Compound	Space group	Theory	Result
V6FeRh	Cmmm, no. 65	DFT-r2SCAN	mean Bader charge (V) 0.46 e; mean Bader charge (Fe) -0.95 e; mean Bader charge (Rh) -1.78 e
Sr2AuGa	P2_1/m, no. 11	DFT-r2SCAN	mean Bader charge (Sr) 1.31 e; mean Bader charge (Au) -1.58 e; mean Bader charge (Ga) -1.04 e
CoBe12	I4/mmm, no. 139	DFT-r2SCAN	mean Bader charge (Co) -0.56 e; mean Bader charge (Be) 1.21 e
NbRhP	P-62m, no. 189	DFT-r2SCAN	mean Bader charge (Nb) 1.36 e; mean Bader charge (Rh) -0.52 e; mean Bader charge (P) -0.84 e
TlYP2Se6	P2_1, no. 4	r2SCAN+rVV10	mean Bader charge (Tl) 0.60 e; mean Bader charge (Y) 1.96 e; mean Bader charge (P) 0.42 e; mean Bader charge (Se) -0.57 e
SrCaSn2Br8	P2/m	r2SCAN+rVV10	mean Bader charge (Sr) 1.59 e; mean Bader charge (Ca) 1.57 e; mean Bader charge (Sn) 1.24 e; mean Bader charge (Br) -0.70 e
AlICl6	P2_1, no. 4	r2SCAN+rVV10	mean Bader charge (Al) 2.45 e; mean Bader charge (I) 1.19 e; mean Bader charge (Cl) -0.61 e
TlMnCr2O8	C2/m, no. 12	r2SCAN+U	mean Bader charge (Tl) 0.92 e; mean Bader charge (Mn) 1.95 e; mean Bader charge (Cr) 2.20 e; mean Bader charge (O) -0.91 e
Ni2Cu3Zn2	P-1, no. 2	DFT-r2SCAN	mean Bader charge (Ni) -0.17 e; mean Bader charge (Cu) -0.05 e; mean Bader charge (Zn) 0.24 e
Ag3P2S8	P-3m1, no. 164	r2SCAN+rVV10	mean Bader charge (Ag) 0.60 e; mean Bader charge (P) 1.72 e; mean Bader charge (S) -0.66 e
CaTiO3	Imma, no. 74	DFT-r2SCAN	mean Bader charge (Ca) 1.61 e; mean Bader charge (Ti) 2.34 e; mean Bader charge (O) -1.32 e
LiFeF6	P4_2nm, no. 102	r2SCAN+U	mean Bader charge (Li) 0.93 e; mean Bader charge (Fe) 2.32 e; mean Bader charge (F) -0.54 e
Sr2Pt7GaP3	I-4m2, no. 119	DFT-r2SCAN	mean Bader charge (Sr) 1.41 e; mean Bader charge (Pt) -0.47 e; mean Bader charge (Ga) 0.96 e; mean Bader charge (P) -0.16 e
CuAuZn5	Imma, no. 74	DFT-r2SCAN	mean Bader charge (Cu) -0.20 e; mean Bader charge (Au) -0.78 e; mean Bader charge (Zn) 0.20 e
Ag2AsPSe4	P1, no. 1	r2SCAN+rVV10	mean Bader charge (Ag) 0.31 e; mean Bader charge (As) 0.53 e; mean Bader charge (P) 0.37 e; mean Bader charge (Se) -0.38 e
CsTlGa2Br8	R-3, no. 148	r2SCAN+rVV10	mean Bader charge (Cs) 0.87 e; mean Bader charge (Tl) 0.73 e; mean Bader charge (Ga) 1.40 e; mean Bader charge (Br) -0.55 e
ScNb3Ru4	Pmmm	DFT-r2SCAN	mean Bader charge (Sc) 1.53 e; mean Bader charge (Nb) 1.14 e; mean Bader charge (Ru) -1.24 e
Fr2H2Po	C2/c, no. 15	r2SCAN+rVV10	mean Bader charge (Fr) 0.72 e; mean Bader charge (H) -0.02 e; mean Bader charge (Po) -1.40 e
YAu2Bi	Fm-3m, no. 225	DFT-r2SCAN	mean Bader charge (Y) 1.81 e; mean Bader charge (Au) -1.00 e; mean Bader charge (Bi) 0.19 e
LaIr2SnSb	P4/nmm, no. 129	DFT-r2SCAN	mean Bader charge (La) 1.62 e; mean Bader charge (Ir) -1.21 e; mean Bader charge (Sn) 0.49 e; mean Bader charge (Sb) 0.32 e
MgCoIn2	Imm2, no. 44	DFT-r2SCAN	mean Bader charge (Mg) 1.40 e; mean Bader charge (Co) -0.85 e; mean Bader charge (In) -0.28 e
C6H12N10O3	P-1, no. 2	r2SCAN+rVV10	mean Bader charge (C) 1.40 e; mean Bader charge (H) 0.44 e; mean Bader charge (O) -1.28 e; mean Bader charge (N) -0.99 e
Au8Zn5Ga	I-4, no. 82	DFT-r2SCAN	mean Bader charge (Au) -0.48 e; mean Bader charge (Zn) 0.63 e; mean Bader charge (Ga) 0.69 e
CsGaHP3O10	P2/c, no. 13	DFT-r2SCAN	mean Bader charge (Cs) 0.93 e; mean Bader charge (Ga) 2.15 e; mean Bader charge (H) 0.68 e; mean Bader charge (P) 3.89 e; mean Bader charge (O) -1.54 e
NbRuTe4	Pmn21	r2SCAN+rVV10	mean Bader charge (Ru) -0.19 e; mean Bader charge (Nb) 1.28 e; mean Bader charge (Te) -0.27 e
SrMgCo(PO4)2	P-1, no. 2	r2SCAN+U	mean Bader charge (Sr) 1.71 e; mean Bader charge (Mg) 1.78 e; mean Bader charge (Co) 1.44 e; mean Bader charge (P) 3.87 e; mean Bader charge (O) -1.58 e
C14H17IO3	P-1, no. 2	r2SCAN+rVV10	mean Bader charge (C) 0.19 e; mean Bader charge (H) 0.05 e; mean Bader charge (O) -1.19 e; mean Bader charge (I) 0.11 e
Rb2TlSbCl6	P2_1/c, no. 14	r2SCAN+rVV10	mean Bader charge (Rb) 0.88 e; mean Bader charge (Tl) 0.74 e; mean Bader charge (Sb) 1.69 e; mean Bader charge (Cl) -0.70 e
Ti5Ni4In	P4/m	DFT-r2SCAN	mean Bader charge (Ti) 1.23 e; mean Bader charge (Ni) -1.44 e; mean Bader charge (In) -0.43 e
Sr2Au15Sn2	R-3m, no. 166	DFT-r2SCAN	mean Bader charge (Sr) 1.51 e; mean Bader charge (Au) -0.26 e; mean Bader charge (Sn) 0.44 e
YCdInS4	Imma, no. 74	DFT-r2SCAN	mean Bader charge (Y) 2.06 e; mean Bader charge (Cd) 1.00 e; mean Bader charge (In) 1.47 e; mean Bader charge (S) -1.13 e
C4H7NO5	P2_12_12_1, no. 19	r2SCAN+rVV10	mean Bader charge (C) 1.09 e; mean Bader charge (H) 0.44 e; mean Bader charge (O) -1.23 e; mean Bader charge (N) -1.31 e